An In atom (bonded to 6 O; 3.88 Å from the defect) at an O vacancy (charge +2; the missing O was bonded to 2 Ga and 1 Zn; nearest metals Zn at 1.9 Å, Ga at 2.1 Å, Ga at 2.7 Å, In at 3.6 Å and Ga at 3.8 Å) in amorphous InGaZnO<sub>4</sub> (a-InGaZnO<sub>4</sub>) was studied in DFT (r2SCAN) (remark: not checked against measurements; a learned potential made the glass; includes a lasting rearrangement of the glass; without the cell's charged background, about 0.2 eV higher per unit of positive charge; with the core hole its sign may differ), where its In 1s BE shift (initial state only) vs. mean In BE of the defect-free film equals 0.02 eV and its initial-state In 1s core-level shift (CLS) from the same atom's binding energy in the pristine structure equals 0.18 eV. Within DFT (r2SCAN), an In atom (bonded to 6 O; 3.51 Å from the defect) at an O vacancy holding two H (charge 0; as two H on metals; the missing O was bonded to 1 In and 3 Zn; nearest metals Zn at 1.9 Å, Zn at 2.1 Å, In at 2.1 Å, Zn at 2.8 Å and Zn at 3.3 Å) in amorphous oxide with a metal composition of In:Ga:Zn = 3:1:1 (remark: not checked against measurements; a learned potential made the glass; with the core hole its sign may differ) is found to have an In 1s BE shift (initial state only) vs. mean In BE of the defect-free film of -0.15 eV and an initial-state In 1s core-level shift (CLS) from the same atom's binding energy in the pristine structure of -0.12 eV. An In atom (bonded to 5 O; 2.78 Å from the defect) at interstitial H (charge +1; as a hydroxyl; nearest metals In at 2.5 Å, In at 2.6 Å, In at 2.7 Å, In at 2.8 Å and In at 3.0 Å) in amorphous In2O3 was studied in DFT (r2SCAN) (remark: not checked against measurements; a learned potential made the glass; without the cell's charged background, about 0.2 eV higher per unit of positive charge; with the core hole its sign may differ), where its In 1s BE shift (initial state only) vs. mean In BE of the defect-free film equals -0.07 eV and its initial-state In 1s core-level shift (CLS) from the same atom's binding energy in the pristine structure equals -0.10 eV. An In atom (bonded to 5 O; to 6 O without the defect; 2.48 Å from the defect) at an O vacancy holding one H (charge +1; as H on metal; the missing O was bonded to 2 In and 2 Zn; nearest metals Zn at 1.8 Å, In at 2.1 Å, In at 2.5 Å, Zn at 2.6 Å and In at 3.1 Å) in amorphous oxide with a metal composition of In:Ga:Zn = 3:1:2 was studied in DFT (r2SCAN) (remark: not checked against measurements; a learned potential made the glass; without the cell's charged background, about 0.2 eV higher per unit of positive charge; with the core hole its sign may differ), where its In 1s BE shift (initial state only) vs. mean In BE of the defect-free film equals -0.12 eV and its initial-state In 1s core-level shift (CLS) from the same atom's binding energy in the pristine structure equals 0.17 eV. An In atom (bonded to 6 O; 3.68 Å from the defect) at an O vacancy holding one H (charge -1; as H on metal; the missing O was bonded to 1 In, 1 Ga and 2 Zn; nearest metals Zn at 2.1 Å, In at 2.3 Å, Zn at 2.3 Å, Ga at 2.5 Å and Ga at 3.4 Å) in amorphous oxide with a metal composition of In:Ga:Zn = 1:1:2 was studied in DFT (r2SCAN) (remark: not checked against measurements; a learned potential made the glass; metals trap two of the electrons, and in HSE06 such forms are almost never as stable as charge +1; includes a lasting rearrangement of the glass; without the cell's charged background, about 0.2 eV higher per unit of positive charge; with the core hole its sign may differ), where its In 1s BE shift (initial state only) vs. mean In BE of the defect-free film equals -0.21 eV and its initial-state In 1s core-level shift (CLS) from the same atom's binding energy in the pristine structure equals 0.03 eV. Within DFT (r2SCAN), an In atom (with a share of the trapped electrons; neighbours O at 2.10, 2.15 and 2.15 Å; nearest metal In at 2.74 Å; 2.76 Å from the defect) at interstitial H (charge -1; as a hydroxyl; nearest metals In at 2.6 Å, Zn at 2.6 Å, In at 2.7 Å, In at 2.8 Å and Zn at 2.9 Å) in amorphous In-Ga-Zn oxide (In:Ga:Zn = 10:1:1) (remark: not checked against measurements; a learned potential made the glass; it may ionize in a larger cell; metals trap two of the electrons, and in HSE06 such forms are almost never as stable as charge +1; without the cell's charged background, about 0.2 eV higher per unit of positive charge; with the core hole its sign may differ) is found to have an In 1s BE shift (initial state only) vs. mean In BE of the defect-free film of 0.23 eV and an initial-state In 1s core-level shift (CLS) from the same atom's binding energy in the pristine structure of 0.09 eV. An In atom (bonded to 5 O; 2.60 Å from the defect) at interstitial H (charge -1; as a hydroxyl; nearest metals In at 2.4 Å, In at 2.5 Å, In at 2.6 Å, Ga at 2.9 Å and In at 2.9 Å) in amorphous InGaO_x (In/Ga = 3/1) was studied in DFT (r2SCAN) (remark: not checked against measurements; a learned potential made the glass; it may ionize in a larger cell; metals trap two of the electrons, and in HSE06 such forms are almost never as stable as charge +1; without the cell's charged background, about 0.2 eV higher per unit of positive charge; with the core hole its sign may differ), where its In 1s BE shift (initial state only) vs. mean In BE of the defect-free film equals -0.12 eV and its initial-state In 1s core-level shift (CLS) from the same atom's binding energy in the pristine structure equals -0.10 eV. Within DFT (r2SCAN), an In atom (neighbours O at 2.03, 2.07, 2.09 and 2.10 Å; nearest metal Zn at 3.23 Å; 2.64 Å from the defect) at interstitial H (charge +1; as a hydroxyl; nearest metals Zn at 2.5 Å, Zn at 2.6 Å, In at 2.6 Å, In at 2.6 Å and In at 2.8 Å) in amorphous oxide with a metal composition of In:Ga:Zn = 5:1:6 (remark: not checked against measurements; a learned potential made the glass; without the cell's charged background, about 0.2 eV higher per unit of positive charge; with the core hole its sign may differ) is found to have an In 1s BE shift (initial state only) vs. mean In BE of the defect-free film of 0.78 eV and an initial-state In 1s core-level shift (CLS) from the same atom's binding energy in the pristine structure of 0.20 eV. An In atom (bonded to 6 O; 3.92 Å from the defect) at an O vacancy (charge 0; the missing O was bonded to 4 In; nearest metals In at 1.6 Å, In at 2.0 Å, In at 2.2 Å, In at 2.6 Å and Ga at 3.7 Å) in amorphous In-Ga-Zn oxide (In:Ga:Zn = 4:1:1) was studied in DFT (r2SCAN) (remark: not checked against measurements; a learned potential made the glass; it may ionize in a larger cell; with the core hole its sign may differ), where its In 1s BE shift (initial state only) vs. mean In BE of the defect-free film equals -0.06 eV and its initial-state In 1s core-level shift (CLS) from the same atom's binding energy in the pristine structure equals 0.03 eV. An In atom (bonded to 6 O; to 5 O without the defect; 3.76 Å from the defect) at interstitial H (charge -1; as H on metal; nearest metals Ga at 1.5 Å, Ga at 1.9 Å, Ga at 3.1 Å, Ga at 3.6 Å and In at 3.8 Å) in amorphous In-Ga-Zn oxide (In:Ga:Zn = 2:3:1) was studied in DFT (r2SCAN) (remark: not checked against measurements; a learned potential made the glass; usually not the lowest form at this charge; includes a lasting rearrangement of the glass; without the cell's charged background, about 0.2 eV higher per unit of positive charge; with the core hole its sign may differ), where its In 1s BE shift (initial state only) vs. mean In BE of the defect-free film equals 0.10 eV and its initial-state In 1s core-level shift (CLS) from the same atom's binding energy in the pristine structure equals -0.32 eV. An In atom (bonded to 6 O; 3.38 Å from the defect) at interstitial H (charge +1; as a hydroxyl; nearest metals Ga at 2.3 Å, Ga at 2.5 Å, Ga at 2.5 Å, In at 2.6 Å and Zn at 3.0 Å) in amorphous In-Ga-Zn oxide (In:Ga:Zn = 2:2:1) was studied in DFT (r2SCAN) (remark: not checked against measurements; a learned potential made the glass; without the cell's charged background, about 0.2 eV higher per unit of positive charge; with the core hole its sign may differ), where its In 1s BE shift (initial state only) vs. mean In BE of the defect-free film equals 0.31 eV and its initial-state In 1s core-level shift (CLS) from the same atom's binding energy in the pristine structure equals 0.12 eV. An In atom (bonded to 5 O and 1 H; to 6 O without the defect; 2.05 Å from the defect) at an O vacancy holding one H (charge +1; as H on metal; the missing O was bonded to 3 In and 1 Zn; nearest metals In at 2.0 Å, In at 2.4 Å, In at 2.5 Å, Zn at 2.9 Å and In at 3.4 Å) in amorphous oxide with a metal composition of In:Ga:Zn = 5:1:3 was studied in DFT (r2SCAN) (remark: not checked against measurements; a learned potential made the glass; the structure isn't a minimum in HSE06; without the cell's charged background, about 0.2 eV higher per unit of positive charge; with the core hole its sign may differ), where its In 1s BE shift (initial state only) vs. mean In BE of the defect-free film equals 0.30 eV and its initial-state In 1s core-level shift (CLS) from the same atom's binding energy in the pristine structure equals 0.04 eV. An In atom (with a share of the trapped electrons; neighbours O at 2.14, 2.15, 2.21 and 2.41 Å; nearest metal Ga at 2.67 Å; 1.85 Å from the defect) at an O vacancy holding one H (charge -1; as H on metal; the missing O was bonded to 2 In and 1 Ga; nearest metals Ga at 1.6 Å, In at 1.9 Å, In at 2.3 Å, In at 3.2 Å and Zn at 3.3 Å) in amorphous oxide with a metal composition of In:Ga:Zn = 1:2:1 was studied in DFT (r2SCAN) (remark: not checked against measurements; a learned potential made the glass; metals trap two of the electrons, and in HSE06 such forms are almost never as stable as charge +1; without the cell's charged background, about 0.2 eV higher per unit of positive charge; with the core hole its sign may differ), where its In 1s BE shift (initial state only) vs. mean In BE of the defect-free film equals 0.19 eV and its initial-state In 1s core-level shift (CLS) from the same atom's binding energy in the pristine structure equals 0.36 eV. Within DFT (r2SCAN), an In atom (with a share of the trapped electrons; neighbours O at 2.05, 2.18, 2.19 and 2.30 Å; nearest metal In at 2.83 Å; 2.03 Å from the defect) at an O vacancy (charge 0; the missing O was bonded to 3 In; nearest metals In at 1.6 Å, In at 2.0 Å, In at 2.3 Å, In at 3.6 Å and In at 3.6 Å) in amorphous InZnO_x (In/Zn = 2/1) (remark: not checked against measurements; a learned potential made the glass; it may ionize in a larger cell; with the core hole its sign may differ) is found to have an In 1s BE shift (initial state only) vs. mean In BE of the defect-free film of 0.31 eV and an initial-state In 1s core-level shift (CLS) from the same atom's binding energy in the pristine structure of 0.44 eV. An In atom (with a share of the trapped electrons; neighbours O at 2.08, 2.35, 2.35 and 2.48 Å; nearest metal In at 2.87 Å; 2.06 Å from the defect) at an O vacancy holding one H (charge -1; as H on metal; the missing O was bonded to 3 In; nearest metals In at 2.1 Å, In at 2.1 Å, In at 2.2 Å, Ga at 3.3 Å and In at 3.3 Å) in amorphous In-Ga-Zn oxide (In:Ga:Zn = 2:1:2) was studied in DFT (r2SCAN) (remark: not checked against measurements; a learned potential made the glass; metals trap two of the electrons, and in HSE06 such forms are almost never as stable as charge +1; without the cell's charged background, about 0.2 eV higher per unit of positive charge; with the core hole its sign may differ), where its In 1s BE shift (initial state only) vs. mean In BE of the defect-free film equals 0.49 eV and its initial-state In 1s core-level shift (CLS) from the same atom's binding energy in the pristine structure equals 0.24 eV. An In atom (bonded to 5 O; 3.71 Å from the defect) at interstitial H (charge +1; as a hydroxyl; nearest metals In at 2.7 Å, In at 2.7 Å, In at 2.8 Å, In at 3.2 Å and Ga at 3.4 Å) in amorphous oxide with a metal composition of In:Ga:Zn = 2:1:1 was studied in DFT (r2SCAN) (remark: not checked against measurements; a learned potential made the glass; without the cell's charged background, about 0.2 eV higher per unit of positive charge; with the core hole its sign may differ), where its In 1s BE shift (initial state only) vs. mean In BE of the defect-free film equals 0.37 eV and its initial-state In 1s core-level shift (CLS) from the same atom's binding energy in the pristine structure equals 0.13 eV.